Simulation summary

Compound, Space group, Functional, Remark, "E_mix (ref. PtS2 and PtSe2, both R-3m) [meV atom⁻¹]"
PtSeS, P2/m, PET-OMAD-S (machine-learned potential), doubtful: it includes the strain energy of another functional's geometry, 3.678